DFT results

1. TaTlO4 [P2/c]: SevenNet-l3i5+D3(BJ) (machine-learned potential) lowest zone-center optical phonon frequency (negative if imaginary) 78.35 cm^-1